DFT results

| Formula | Case | Theory | Remark | Result |
|---|---|---|---|---|
| the gas-phase dissociative ionization e⁻ + Pt(vtms)(CO)2 → Pt(vtms)(CO) + CO⁺ + 2 e⁻ | vtms: vinyltrimethylsilane | PBE0-D3(BJ)//ωB97X-D3(BJ) | not checked against measurements | reaction threshold energy from thermochemistry at 0 K 15.48 eV |
| Si3Ge (P-4m2) doped with thallium to 7.5×10²⁰ cm⁻³ (6.25% of the germanium sites) | long-range-ordered alloy, regularly spaced neutral dopants, constrained to the pristine r2SCAN cell, no SO coupling | TASK on r2SCAN geometries | not checked against measurements | EC at 0.33 of ΓZ minus E_CBM (undoped host) 0.254 eV; doping-induced change in the energy of the conduction valley at 0.33 of the way along Γ→Z relative to the CBM 0.016 eV |
| reactant complex of the gas-phase protolysis Nb((CH3)3CN)(N(CH3)2)3 + (CH3)3CNH2 → Nb((CH3)3CNH)((CH3)3CN)(N(CH3)2)2 + HN(CH3)2 | calculated as a singlet | PW6B95-D3(BJ)//ωB97X-D3(BJ) | not checked against measurements | enthalpy minus the summed enthalpies of the isolated reactants, all at 298 K -33.6 kJ/mol |
| amorphous In-Ga mixed oxide with a molar In-to-Ga ratio of 3:1 | O atom (bonded to 3 In; to 4 In without the defect; 2.63 Å from the defect) at an O vacancy (charge 0; the missing O was bonded to 4 In; nearest metals In at 1.7 Å, In at 2.2 Å, In at 2.4 Å, In at 2.8 Å and In at 3.3 Å) | r²SCAN | not checked against measurements; a learned potential made the glass; it may ionize in a larger cell; with the core hole its sign may differ | initial-state O 1s core-level shift (CLS) from the mean O binding energy in the defect-free film 0.44 eV; initial-state O 1s core-level binding energy shift relative to the same atom in the defect-free structure 0.08 eV |